Relaxed structures from a DFT study of an adatom of Zr on free-standing monolayer 2H-MoTe2

They can include metastable forms and reference structures, such as a clean host or a free molecule. Learned potentials proposed many of the starting structures, and made any amorphous part.

A slab (Mo36Te72Zr, charge -2, net moment 4 μB), relaxed in r2SCAN+rVV10:
109
Lattice="21.2375 0 0 -10.6187 18.3922 0 0 0 20" pbc="T T F"
Te 3.601 2.105 7.243
Te 17.663 2 7.334
Te 8.854 5.109 7.346
Te 0.007 8.193 7.343
Te 7.076 8.178 7.346
Te 1.77 11.247 7.348
Te 5.3 11.241 7.35
Te -3.522 14.289 7.33
Te 10.571 14.278 7.332
Te -1.777 17.361 7.348
Te 1.761 17.361 7.347
Te 7.086 2.046 7.359
Te 10.615 2.033 7.355
Te 14.149 2.031 7.358
Te -1.74 5.081 7.402
Te 1.786 5.145 7.362
Te 5.321 5.116 7.379
Te 12.393 5.101 7.35
Te 15.939 5.08 7.373
Te -3.53 8.16 7.354
Te 3.54 8.19 7.35
Te 10.62 8.17 7.353
Te 14.164 8.168 7.355
Te -5.308 11.24 7.361
Te -1.768 11.234 7.354
Te 8.838 11.23 7.358
Te 12.373 11.244 7.368
Te -7.088 14.312 7.387
Te -0.002 14.304 7.357
Te 3.535 14.304 7.351
Te 7.071 14.298 7.376
Te -5.331 17.369 7.419
Te 5.301 17.362 7.379
Te 8.844 17.361 7.397
Te 0.058 2.07 7.509
Te -8.815 17.374 7.493
Mo 8.857 3.074 9.145
Mo 12.382 3.059 9.145
Mo 7.105 6.148 9.145
Mo 10.623 6.123 9.142
Mo 14.157 6.12 9.146
Mo -5.299 9.188 9.144
Mo -1.759 9.194 9.147
Mo 1.766 9.217 9.147
Mo 5.31 9.205 9.144
Mo 8.841 9.186 9.145
Mo 12.388 9.188 9.145
Mo -3.522 12.267 9.148
Mo 0.003 12.259 9.144
Mo 3.533 12.267 9.146
Mo -1.777 15.316 9.148
Mo 1.772 15.325 9.146
Mo -0.002 18.373 9.144
Mo 7.116 0.01 9.152
Mo 17.668 0.002 9.184
Mo 3.611 0.262 9.175
Mo 5.306 3.047 9.161
Mo 15.919 3.019 9.164
Mo 19.307 3.021 9.184
Mo 2.035 3.135 9.174
Mo -3.54 6.131 9.153
Mo 0.035 6.198 9.164
Mo 3.548 6.172 9.153
Mo 7.063 12.24 9.152
Mo 14.154 12.242 9.154
Mo 10.583 12.262 9.163
Mo 12.284 15.184 9.182
Mo -5.244 15.254 9.165
Mo 5.288 15.312 9.161
Mo 8.846 15.287 9.18
Mo 10.543 18.332 9.233
Mo 3.51 18.383 9.153
Te 7.101 2.047 10.945
Te 10.614 2.033 10.933
Te 14.131 2.032 10.949
Te 0.053 2.162 10.866
Te -1.755 5.119 10.933
Te 5.329 5.127 10.927
Te 8.857 5.111 10.94
Te 12.389 5.103 10.937
Te 15.929 5.094 10.935
Te -3.533 8.17 10.941
Te 3.543 8.199 10.944
Te 7.076 8.177 10.942
Te 10.619 8.166 10.933
Te 14.165 8.168 10.933
Te -5.301 11.231 10.934
Te -1.765 11.235 10.938
Te 1.768 11.249 10.942
Te 5.294 11.234 10.943
Te 8.83 11.215 10.947
Te 12.379 11.229 10.939
Te -7.067 14.277 10.945
Te 0 14.302 10.934
Te -8.737 17.327 10.881
Te -5.297 17.37 10.911
Te -1.768 17.361 10.946
Te 1.751 17.359 10.947
Te 17.639 2.011 11.027
Te 1.799 5.174 10.968
Te 0.007 8.21 10.961
Te -3.506 14.28 10.977
Te 3.522 14.296 10.952
Te 7.047 14.27 10.951
Te 10.566 14.255 11.025
Te 8.762 17.311 11.025
Te 5.263 17.354 10.953
Te 3.618 2.115 11.112
Zr 0.086 0.069 12.757

A slab (Mo36Te72Zr, charge -2, net moment 6 μB), relaxed in r2SCAN+rVV10:
109
Lattice="21.2375 0 0 -10.6187 18.3922 0 0 0 20" pbc="T T F"
Te 3.6 2.055 7.242
Te 10.611 2.038 7.331
Te 17.633 2.001 7.298
Te 5.306 5.107 7.346
Te 8.846 5.11 7.334
Te 12.385 5.106 7.338
Te -3.53 8.166 7.342
Te -0.003 8.223 7.292
Te 3.521 8.174 7.339
Te 7.062 8.169 7.338
Te 10.612 8.173 7.334
Te 14.161 8.172 7.344
Te -5.314 11.244 7.337
Te -1.775 11.248 7.345
Te 1.767 11.25 7.338
Te 5.296 11.237 7.333
Te 8.831 11.229 7.345
Te -3.526 14.302 7.324
Te 0 14.307 7.332
Te 3.533 14.306 7.338
Te 10.566 14.281 7.309
Te -1.766 17.365 7.337
Te 1.76 17.365 7.335
Te 14.141 2.036 7.352
Te 0.008 2.069 7.45
Te 7.078 2.052 7.362
Te -1.74 5.074 7.411
Te 1.75 5.083 7.411
Te 15.932 5.088 7.351
Te 12.37 11.247 7.354
Te -7.087 14.325 7.381
Te 7.069 14.303 7.359
Te -5.289 17.368 7.358
Te 5.294 17.361 7.354
Te 8.858 17.383 7.413
Te -8.799 17.377 7.468
Mo 15.919 3.031 9.148
Mo 5.277 3.059 9.149
Mo 8.866 3.074 9.132
Mo 12.366 3.062 9.131
Mo 7.083 6.13 9.131
Mo 10.615 6.132 9.128
Mo 14.154 6.12 9.131
Mo 17.677 6.136 9.139
Mo 3.564 6.151 9.137
Mo 0.005 6.286 9.149
Mo -5.301 9.201 9.129
Mo -1.751 9.204 9.132
Mo 1.744 9.213 9.132
Mo 5.292 9.202 9.129
Mo 8.836 9.183 9.13
Mo 12.377 9.19 9.13
Mo 7.057 12.243 9.136
Mo 14.157 12.245 9.136
Mo -3.544 12.276 9.131
Mo 0.002 12.276 9.129
Mo 3.537 12.268 9.13
Mo 10.58 12.268 9.145
Mo -5.243 15.315 9.146
Mo -1.764 15.314 9.132
Mo 1.763 15.324 9.131
Mo 5.288 15.319 9.145
Mo -3.509 18.389 9.138
Mo 0 18.389 9.13
Mo 3.513 18.378 9.138
Mo 17.637 0.022 9.166
Mo 21.221 0.002 9.214
Mo 3.677 0.175 9.162
Mo 1.982 2.974 9.162
Mo 19.275 2.971 9.167
Mo 12.272 15.198 9.162
Mo 8.848 15.283 9.161
Te 10.611 2.038 10.929
Te 14.125 2.037 10.926
Te 7.093 2.052 10.917
Te 0.008 2.171 10.885
Te -1.756 5.113 10.893
Te 1.767 5.117 10.889
Te 5.314 5.121 10.932
Te 8.849 5.112 10.925
Te 12.382 5.108 10.921
Te 15.923 5.101 10.927
Te -3.534 8.176 10.922
Te 3.524 8.183 10.925
Te 7.062 8.17 10.92
Te 10.612 8.17 10.923
Te 14.161 8.173 10.914
Te -5.309 11.238 10.926
Te -1.774 11.25 10.916
Te 5.29 11.23 10.929
Te 8.824 11.216 10.928
Te 12.376 11.235 10.92
Te 1.766 11.252 10.922
Te -7.066 14.296 10.915
Te -3.513 14.294 10.948
Te 0.001 14.305 10.929
Te 3.521 14.299 10.933
Te 7.047 14.277 10.935
Te -8.728 17.332 10.862
Te -5.255 17.364 10.94
Te -1.757 17.362 10.928
Te 1.751 17.362 10.93
Te 5.26 17.353 10.944
Te 17.611 2.01 11.029
Te -0.002 8.242 10.983
Te 10.564 14.258 11.01
Te 8.785 17.338 10.955
Te 3.617 2.065 11.088
Zr 0.078 0.048 12.758

A slab (Mo36Te72Zr), relaxed in r2SCAN+rVV10:
109
Lattice="21.2375 0 0 -10.6187 18.3922 0 0 0 20" pbc="T T F"
Te 8.568 17.206 7.957
Te 1.781 5.319 8.074
Te -5.12 17.272 8.074
Te 7.11 2.031 8.207
Te 10.632 2.044 8.196
Te 14.14 2.041 8.201
Te 17.662 2.007 8.214
Te 3.585 2.067 8.221
Te -0.01 2.154 8.228
Te -1.776 5.147 8.212
Te 5.316 5.139 8.207
Te 8.857 5.111 8.209
Te 12.391 5.112 8.199
Te 15.928 5.107 8.212
Te -3.553 8.186 8.19
Te -0.022 8.225 8.202
Te 3.552 8.225 8.203
Te 7.088 8.182 8.197
Te 10.624 8.171 8.199
Te 14.155 8.17 8.202
Te -5.305 11.22 8.191
Te -1.77 11.237 8.19
Te 1.758 11.246 8.193
Te 5.286 11.23 8.186
Te 8.839 11.221 8.201
Te 12.388 11.237 8.212
Te 7.011 14.234 8.202
Te -7.049 14.278 8.212
Te -3.506 14.257 8.202
Te 0.001 14.288 8.193
Te 3.507 14.283 8.196
Te 10.571 14.289 8.213
Te -8.756 17.304 8.229
Te 5.215 17.343 8.202
Te -1.717 17.353 8.202
Te 1.752 17.352 8.186
Mo 10.642 -0.002 9.996
Mo 1.781 1.028 9.999
Mo 15.909 3.05 9.998
Mo 5.373 3.101 9.997
Mo 8.868 3.054 9.997
Mo 12.383 3.072 9.997
Mo 19.375 3.112 9.999
Mo 1.788 3.53 9.999
Mo 7.081 6.149 9.997
Mo 10.627 6.134 9.997
Mo 14.154 6.13 9.997
Mo -3.543 6.168 9.998
Mo 0.033 6.189 9.998
Mo 3.529 6.183 9.997
Mo -1.796 9.216 9.997
Mo 1.761 9.223 9.997
Mo 5.322 9.214 9.997
Mo 8.854 9.184 9.997
Mo 12.387 9.189 9.997
Mo 15.927 9.193 9.997
Mo -7.047 12.238 9.998
Mo -3.533 12.225 9.997
Mo 3.522 12.247 9.997
Mo 7.041 12.206 9.998
Mo 10.597 12.25 9.998
Mo -0.007 12.255 9.996
Mo 12.383 15.221 9.999
Mo -5.241 15.323 9.997
Mo -1.749 15.303 9.996
Mo 1.751 15.315 9.997
Mo 5.256 15.294 9.998
Mo 8.753 15.264 10
Zr 10.141 18.115 10.001
Mo -6.666 18.174 9.998
Mo 6.978 18.337 9.999
Mo -3.497 18.354 9.997
Mo 3.475 18.383 9.997
Te 7.111 2.031 11.787
Te 10.631 2.044 11.797
Te 14.139 2.041 11.794
Te 17.661 2.008 11.784
Te 3.586 2.067 11.777
Te -0.01 2.156 11.77
Te -1.776 5.148 11.785
Te 5.316 5.14 11.788
Te 8.857 5.111 11.784
Te 12.39 5.112 11.795
Te 15.927 5.107 11.783
Te -3.553 8.186 11.804
Te -0.022 8.226 11.792
Te 3.552 8.225 11.79
Te 7.088 8.182 11.797
Te 10.624 8.171 11.796
Te 14.155 8.17 11.792
Te -5.304 11.22 11.803
Te -1.77 11.238 11.803
Te 1.757 11.246 11.8
Te 5.286 11.229 11.808
Te 8.839 11.22 11.794
Te 12.389 11.236 11.783
Te 7.01 14.233 11.795
Te -7.047 14.277 11.785
Te -3.505 14.257 11.792
Te 0.001 14.288 11.8
Te 3.505 14.283 11.799
Te 10.571 14.288 11.785
Te -8.755 17.304 11.77
Te 5.213 17.343 11.795
Te -1.717 17.352 11.791
Te 1.751 17.352 11.808
Te 1.782 5.321 11.922
Te -5.118 17.272 11.921
Te 8.566 17.205 12.043

A slab (Mo36Te72Zr), relaxed in HSE06:
109
Lattice="21.0747 0 0 -10.5374 18.2512 0 0 0 20" pbc="T T F"
Te 8.495 17.074 7.961
Te 1.767 5.292 8.087
Te -5.073 17.14 8.087
Te 7.057 2.019 8.217
Te 10.55 2.032 8.208
Te 14.026 2.03 8.211
Te 17.521 1.997 8.219
Te 3.557 2.056 8.238
Te -0.01 2.153 8.243
Te -1.763 5.117 8.224
Te 5.275 5.106 8.217
Te 8.788 5.076 8.223
Te 12.294 5.078 8.208
Te 15.804 5.073 8.224
Te -3.526 8.13 8.2
Te 7.033 8.124 8.208
Te 10.542 8.111 8.208
Te 14.045 8.111 8.214
Te -0.022 8.172 8.211
Te 3.525 8.171 8.214
Te -5.262 11.137 8.2
Te 5.245 11.148 8.195
Te 8.769 11.135 8.211
Te -1.755 11.157 8.203
Te 1.746 11.167 8.204
Te 12.293 11.153 8.224
Te 6.956 14.126 8.212
Te -6.991 14.17 8.225
Te -3.474 14.15 8.211
Te 0.004 14.184 8.204
Te 3.48 14.179 8.207
Te 10.487 14.177 8.219
Te -8.682 17.17 8.243
Te -1.701 17.223 8.214
Te 1.738 17.223 8.195
Te 5.172 17.216 8.212
Mo 10.564 0.002 10.001
Mo 1.764 1.021 10
Mo 8.799 3.031 10.001
Mo 15.786 3.027 10
Mo 5.338 3.085 10.001
Mo 12.286 3.056 10.001
Mo 19.211 3.092 10
Mo 1.771 3.512 10.001
Mo -3.517 6.13 10.001
Mo 3.505 6.146 10.001
Mo 7.023 6.108 10.001
Mo 10.546 6.091 10.001
Mo 14.042 6.086 10.001
Mo 0.034 6.157 10.001
Mo -5.269 9.128 10.001
Mo 8.787 9.115 10.001
Mo 12.289 9.121 10.001
Mo -1.783 9.151 10.001
Mo 1.747 9.161 10.001
Mo 5.282 9.151 10.001
Mo -6.99 12.144 10.001
Mo -3.506 12.136 10.001
Mo 6.985 12.114 10.001
Mo -0.003 12.168 10.001
Mo 3.497 12.159 10.001
Mo 10.513 12.16 10
Mo 8.689 15.144 10
Mo 12.28 15.095 10
Mo -5.191 15.206 10.001
Mo -1.733 15.188 10.001
Mo 1.739 15.204 10.001
Mo 5.217 15.182 10.001
Mo -6.614 18.033 10.001
Zr 10.052 17.973 10
Mo -3.464 18.218 10.001
Mo 3.444 18.246 10.001
Mo 6.921 18.207 10
Te 7.057 2.019 11.785
Te 10.551 2.032 11.794
Te 14.027 2.031 11.79
Te 17.521 1.997 11.781
Te 3.557 2.056 11.764
Te -0.011 2.152 11.757
Te -1.763 5.117 11.777
Te 5.275 5.106 11.785
Te 8.788 5.076 11.779
Te 12.294 5.078 11.794
Te 15.804 5.073 11.777
Te -3.526 8.13 11.801
Te 7.033 8.124 11.794
Te 10.542 8.111 11.794
Te 14.045 8.111 11.787
Te -0.022 8.172 11.79
Te 3.525 8.171 11.787
Te -5.262 11.137 11.801
Te 5.245 11.148 11.806
Te 8.77 11.135 11.79
Te -1.755 11.157 11.799
Te 1.746 11.167 11.798
Te 12.293 11.153 11.778
Te 6.956 14.126 11.789
Te -6.991 14.17 11.776
Te -3.474 14.15 11.791
Te 0.004 14.184 11.798
Te 3.481 14.179 11.795
Te 10.487 14.178 11.782
Te -8.682 17.17 11.758
Te -1.701 17.223 11.787
Te 1.738 17.223 11.806
Te 5.173 17.216 11.789
Te 1.767 5.292 11.915
Te -5.073 17.14 11.914
Te 8.495 17.074 12.039

A slab (Mo36Te72Zr, charge +2), relaxed in HSE06:
109
Lattice="21.0747 0 0 -10.5374 18.2512 0 0 0 20" pbc="T T F"
Te 14.038 2.022 7.349
Te 17.548 2.045 7.346
Te 15.793 5.092 7.347
Te 8.774 17.287 7.335
Te 0.011 2.027 7.365
Te 3.519 2 7.393
Te 7.019 2.015 7.375
Te 10.528 2.02 7.357
Te -1.76 5.084 7.364
Te 1.762 5.069 7.377
Te 5.267 5.064 7.375
Te 8.774 5.069 7.388
Te 12.283 5.065 7.355
Te -3.533 8.142 7.384
Te 0 8.126 7.38
Te 3.532 8.128 7.415
Te 7.028 8.121 7.387
Te 10.525 8.109 7.386
Te 14.02 8.133 7.393
Te -5.3 11.197 7.445
Te -1.752 11.17 7.386
Te 1.769 11.163 7.386
Te 5.295 11.164 7.413
Te -7.024 14.194 7.363
Te -3.518 14.214 7.404
Te 0.005 14.202 7.393
Te 3.542 14.197 7.429
Te 7.015 14.161 7.361
Te -8.782 17.2 7.427
Te -5.275 17.223 7.413
Te -1.756 17.236 7.38
Te 1.751 17.227 7.365
Te 5.259 17.224 7.351
Te 10.549 14.122 7.473
Te 12.206 11.223 7.594
Te 8.886 11.233 7.658
Mo 17.517 0.011 9.133
Mo -1.756 3.04 9.144
Mo 12.286 3.037 9.142
Mo 15.791 3.061 9.131
Mo 8.758 15.258 9.1
Mo 3.512 18.245 9.148
Mo 10.543 0.003 9.16
Mo 21.053 0.023 9.174
Mo 1.755 3.03 9.167
Mo 5.272 3.037 9.172
Mo 8.777 3.025 9.159
Mo -0.002 6.087 9.159
Mo 3.517 6.07 9.172
Mo 7.006 6.088 9.174
Mo 10.554 6.075 9.17
Mo 14.036 6.076 9.153
Mo 17.546 6.094 9.15
Mo 8.782 9.022 9.22
Mo -1.764 9.137 9.17
Mo 1.748 9.142 9.179
Mo 5.307 9.143 9.205
Mo 12.266 9.083 9.227
Mo 15.783 9.133 9.194
Mo 3.522 12.144 9.197
Mo -3.486 12.197 9.191
Mo 0.012 12.171 9.18
Mo 12.322 15.106 9.191
Mo -5.312 15.189 9.207
Mo -1.757 15.224 9.184
Mo 1.759 15.225 9.18
Mo 5.343 15.247 9.186
Mo -7.015 18.234 9.202
Mo -3.505 18.245 9.18
Mo 6.968 12.22 9.253
Mo -7.057 12.283 9.26
Mo 10.666 12.381 9.54
Te 10.542 2.028 10.947
Te 14.046 2.032 10.926
Te 17.531 2.06 10.919
Te 8.777 5.05 10.943
Te 12.298 5.04 10.949
Te -1.768 5.074 10.935
Te 15.799 5.067 10.937
Te 3.546 14.214 10.95
Te 3.518 2.039 10.965
Te 7.031 2.028 10.963
Te -0.008 2.058 10.959
Te 1.75 5.07 10.954
Te 5.264 5.06 10.967
Te 10.529 8.033 11.028
Te -3.513 8.11 10.959
Te -0.007 8.11 10.957
Te 3.51 8.109 10.957
Te 7.004 8.067 11.014
Te 14.068 8.053 10.984
Te 5.238 11.149 11.028
Te 8.685 11.069 10.998
Te -5.223 11.182 10.98
Te -1.737 11.156 10.972
Te 1.751 11.155 10.983
Te -3.504 14.213 10.986
Te 0.01 14.203 10.968
Te 7.115 14.24 11.031
Te -5.244 17.238 10.983
Te -1.737 17.249 10.968
Te -8.802 17.255 11.008
Te 1.76 17.251 10.958
Te 5.249 17.267 10.962
Te 8.723 17.368 10.968
Te 12.51 11.001 11.086
Te -7.061 14.224 11.09
Zr 10.377 15.077 11.232
Te 10.74 12.829 12.665

A slab (Mo36Te72Zr, charge +2, net moment 2 μB), relaxed in HSE06:
109
Lattice="21.0747 0 0 -10.5374 18.2512 0 0 0 20" pbc="T T F"
Te 3.52 2.033 7.323
Te 7.025 2.034 7.308
Te 10.538 2.033 7.292
Te 14.05 2.034 7.308
Te 17.555 2.033 7.323
Te -1.764 5.062 7.319
Te 1.765 5.062 7.319
Te 5.274 5.067 7.308
Te 8.784 5.071 7.291
Te 12.292 5.072 7.29
Te 15.802 5.068 7.307
Te -3.516 8.111 7.293
Te 0.001 8.099 7.306
Te 3.518 8.11 7.294
Te 7.031 8.109 7.292
Te 10.538 8.109 7.29
Te 14.046 8.11 7.292
Te -5.272 11.151 7.293
Te -1.758 11.153 7.292
Te 1.76 11.153 7.292
Te 5.274 11.151 7.294
Te 8.787 11.151 7.308
Te 12.289 11.151 7.308
Te -7.036 14.193 7.32
Te -3.524 14.203 7.306
Te 0.001 14.199 7.292
Te 3.525 14.203 7.306
Te 7.037 14.192 7.319
Te 10.538 14.187 7.323
Te -5.271 17.25 7.32
Te -1.755 17.243 7.294
Te 1.756 17.243 7.293
Te 5.272 17.25 7.319
Te 0 2.023 7.387
Te -8.786 17.24 7.387
Te 8.786 17.24 7.387
Mo 3.544 0.032 9.138
Mo 7.036 0.004 9.097
Mo 10.538 0.005 9.083
Mo 14.039 0.004 9.097
Mo 17.531 0.032 9.138
Mo 5.273 3.045 9.112
Mo 8.786 3.048 9.087
Mo 12.289 3.049 9.087
Mo 15.803 3.045 9.111
Mo 1.799 3.054 9.138
Mo 19.276 3.054 9.138
Mo 0.001 6.069 9.105
Mo 3.522 6.092 9.097
Mo 7.034 6.085 9.087
Mo 10.538 6.084 9.082
Mo 14.042 6.085 9.087
Mo 17.554 6.093 9.096
Mo -1.761 9.124 9.084
Mo 1.763 9.124 9.084
Mo 5.274 9.123 9.083
Mo 8.785 9.118 9.087
Mo 12.291 9.119 9.087
Mo 15.803 9.124 9.083
Mo -3.517 12.165 9.084
Mo 0.001 12.168 9.079
Mo 3.519 12.164 9.084
Mo 7.023 12.156 9.097
Mo 10.538 12.163 9.111
Mo 14.053 12.156 9.097
Mo -5.282 15.218 9.105
Mo -1.755 15.216 9.084
Mo 1.756 15.216 9.084
Mo 5.283 15.218 9.105
Mo 8.793 15.167 9.138
Mo 12.282 15.167 9.138
Mo 0 0.001 9.189
Te 7.05 2.035 10.886
Te 10.538 2.032 10.876
Te 14.026 2.035 10.885
Te 0 2.121 10.886
Te 3.552 2.051 10.931
Te 17.523 2.052 10.931
Te -1.779 5.114 10.902
Te 1.78 5.114 10.903
Te 5.287 5.088 10.886
Te 8.789 5.074 10.877
Te 12.287 5.074 10.877
Te 15.789 5.088 10.885
Te -3.518 8.126 10.879
Te 0.001 8.121 10.875
Te 3.52 8.126 10.879
Te 7.029 8.11 10.876
Te 10.538 8.104 10.877
Te 14.048 8.11 10.875
Te -5.26 11.142 10.879
Te 5.261 11.141 10.879
Te 8.775 11.129 10.885
Te 12.301 11.13 10.886
Te -1.754 11.155 10.87
Te 1.756 11.155 10.87
Te 10.538 14.15 10.932
Te -6.999 14.155 10.903
Te -3.504 14.192 10.875
Te 0.001 14.194 10.87
Te 3.506 14.191 10.874
Te 7 14.154 10.903
Te -8.701 17.192 10.886
Te -5.22 17.236 10.903
Te -1.741 17.237 10.879
Te 1.742 17.237 10.879
Te 5.22 17.236 10.903
Te 8.702 17.192 10.886
Zr 0 0.001 12.71

A slab (Mo36Te72Zr, charge +1, net moment 1 μB), relaxed in HSE06:
109
Lattice="21.0747 0 0 -10.5374 18.2512 0 0 0 20" pbc="T T F"
Te -8.766 17.337 7.343
Te 8.769 17.336 7.346
Te 7.031 2.035 7.447
Te 14.048 2.034 7.448
Te 3.53 2.065 7.447
Te 17.548 2.065 7.448
Te -6.951 14.128 7.423
Te 6.953 14.126 7.425
Te -3.475 14.174 7.448
Te 3.476 14.172 7.448
Te 0.001 2.017 7.54
Te 10.54 2.024 7.471
Te -1.758 5.086 7.473
Te 1.761 5.086 7.472
Te 5.276 5.087 7.486
Te 8.789 5.077 7.48
Te 12.289 5.077 7.48
Te 15.802 5.086 7.487
Te -3.527 8.123 7.495
Te 0.001 8.114 7.5
Te 3.528 8.122 7.495
Te 7.049 8.133 7.523
Te 10.538 8.122 7.525
Te 14.027 8.134 7.523
Te -1.759 11.143 7.482
Te 1.759 11.142 7.481
Te 0.001 14.186 7.486
Te -5.289 17.215 7.528
Te -1.755 17.231 7.454
Te 1.76 17.231 7.454
Te 5.294 17.215 7.529
Te -5.299 11.163 7.562
Te 5.3 11.162 7.562
Te 8.871 11.206 7.675
Te 12.203 11.208 7.677
Te 10.538 14.253 8.052
Mo 7.05 0.024 9.245
Mo 14.03 0.023 9.246
Mo -8.4 15.495 9.194
Mo 8.402 15.493 9.196
Mo 0.002 18.232 9.246
Mo 3.432 0.068 9.252
Mo 17.646 0.069 9.254
Mo 5.284 3.039 9.256
Mo 8.774 3.04 9.253
Mo 12.305 3.04 9.254
Mo 15.795 3.039 9.257
Mo 1.803 3.065 9.264
Mo 19.276 3.065 9.265
Mo -3.504 6.092 9.276
Mo 0.002 6.07 9.273
Mo 3.507 6.092 9.275
Mo 7.035 6.077 9.279
Mo 10.539 6.075 9.29
Mo 14.043 6.077 9.279
Mo -1.767 9.127 9.282
Mo 1.769 9.126 9.282
Mo 5.267 9.112 9.314
Mo 8.799 9.099 9.349
Mo 12.277 9.098 9.349
Mo 15.809 9.114 9.314
Mo 0.001 12.147 9.27
Mo -3.48 12.189 9.285
Mo 3.479 12.188 9.285
Mo -5.221 15.111 9.26
Mo 5.221 15.11 9.261
Mo -1.767 15.211 9.259
Mo 1.769 15.211 9.26
Mo 10.539 18.159 9.283
Mo 7.048 12.194 9.378
Mo 14.029 12.196 9.377
Mo 10.535 12.011 9.672
Zr 10.54 15.054 10.834
Te 0.002 2.027 11.005
Te 10.54 2.014 11.028
Te 0.001 14.199 11.037
Te -5.275 17.231 10.971
Te -1.754 17.243 11.044
Te 1.758 17.243 11.044
Te 5.278 17.229 10.972
Te 7.034 2.024 11.053
Te 14.046 2.024 11.053
Te 3.539 2.066 11.065
Te 17.54 2.066 11.067
Te 8.781 5.04 11.064
Te 12.297 5.04 11.064
Te -1.755 5.074 11.069
Te 1.758 5.074 11.069
Te 5.27 5.061 11.051
Te 15.808 5.061 11.052
Te 10.538 8.047 11.137
Te -3.499 8.101 11.087
Te 0.001 8.105 11.057
Te 3.5 8.1 11.087
Te 7.004 8.06 11.102
Te 14.072 8.061 11.103
Te -1.74 11.15 11.074
Te 1.741 11.149 11.074
Te -5.212 11.158 11.088
Te 5.212 11.157 11.088
Te -7.004 14.243 11.138
Te -3.476 14.197 11.09
Te 3.477 14.195 11.091
Te 7.003 14.241 11.138
Te 12.464 11.021 11.249
Te -8.75 17.332 11.178
Te 8.753 17.331 11.179
Te 8.61 11.019 11.252
Te 10.538 13.046 12.657

A slab (Mo36Te72Zr, charge +1, net moment 1 μB), relaxed in HSE06:
109
Lattice="21.0747 0 0 -10.5374 18.2512 0 0 0 20" pbc="T T F"
Te 7.025 2.017 7.347
Te 10.533 2.019 7.337
Te 14.044 2.021 7.332
Te 17.552 2.037 7.337
Te -1.754 5.079 7.345
Te 12.289 5.069 7.345
Te 15.801 5.084 7.331
Te 1.755 17.224 7.349
Te 5.27 17.222 7.345
Te 8.779 17.287 7.32
Te 0.01 2.028 7.352
Te 3.524 2.014 7.363
Te 1.766 5.072 7.353
Te 5.275 5.072 7.351
Te 8.782 5.071 7.364
Te -3.523 8.13 7.368
Te 0.006 8.12 7.358
Te 3.534 8.126 7.388
Te 7.039 8.129 7.381
Te 10.534 8.116 7.378
Te 14.035 8.127 7.373
Te -5.287 11.17 7.403
Te -1.752 11.16 7.367
Te 1.768 11.157 7.369
Te 5.295 11.161 7.398
Te -7.016 14.172 7.362
Te -3.519 14.197 7.385
Te 0.004 14.195 7.368
Te 3.534 14.19 7.398
Te 7.018 14.155 7.363
Te -8.78 17.239 7.368
Te -5.276 17.223 7.377
Te -1.757 17.228 7.358
Te 10.543 14.135 7.5
Te 8.881 11.228 7.624
Te 12.211 11.22 7.591
Mo 10.541 0 9.136
Mo 17.537 0.01 9.127
Mo -1.755 3.042 9.128
Mo 1.762 3.038 9.142
Mo 5.28 3.044 9.141
Mo 8.782 3.027 9.134
Mo 12.291 3.033 9.124
Mo 15.794 3.056 9.117
Mo 0.004 6.084 9.138
Mo 3.521 6.073 9.148
Mo 14.053 6.074 9.136
Mo 17.556 6.082 9.133
Mo -8.746 15.205 9.145
Mo 8.745 15.287 9.1
Mo -3.511 18.247 9.148
Mo 3.515 18.247 9.13
Mo -0.011 0.021 9.157
Mo 7.015 6.083 9.152
Mo 10.549 6.075 9.153
Mo 8.788 9.045 9.212
Mo -1.751 9.127 9.15
Mo 1.752 9.131 9.157
Mo 5.294 9.137 9.186
Mo 12.289 9.064 9.205
Mo 15.797 9.128 9.173
Mo 3.517 12.148 9.175
Mo -6.997 12.207 9.239
Mo -3.498 12.167 9.169
Mo 0.009 12.168 9.157
Mo 6.972 12.192 9.243
Mo -5.296 15.203 9.174
Mo -1.753 15.211 9.159
Mo 1.757 15.214 9.157
Mo 5.315 15.23 9.166
Mo -7.017 18.246 9.164
Mo 10.597 12.328 9.537
Te 3.529 2.045 10.932
Te 7.033 2.026 10.932
Te 10.542 2.024 10.922
Te 14.047 2.029 10.911
Te -0.001 2.06 10.934
Te 17.537 2.058 10.905
Te 8.781 5.048 10.924
Te 12.303 5.042 10.924
Te -1.759 5.071 10.919
Te 1.757 5.07 10.931
Te 5.27 5.06 10.94
Te 15.807 5.063 10.922
Te -3.503 8.101 10.935
Te 0 8.104 10.938
Te 3.509 8.103 10.94
Te -1.737 11.148 10.948
Te 0.006 14.198 10.946
Te 3.533 14.206 10.937
Te -1.745 17.244 10.935
Te 1.758 17.246 10.93
Te 5.252 17.257 10.938
Te 10.543 8.04 11.004
Te 7.005 8.064 10.987
Te 14.079 8.054 10.967
Te 12.48 11.013 11.049
Te -5.212 11.148 10.983
Te 1.748 11.15 10.956
Te 5.225 11.143 11.007
Te 8.656 11.053 11.021
Te -7.061 14.217 11.017
Te -3.511 14.202 10.952
Te 7.092 14.236 10.995
Te -5.249 17.24 10.951
Te -8.78 17.299 10.995
Te 8.74 17.362 10.973
Zr 10.45 15.091 11.194
Te 10.644 12.885 12.68
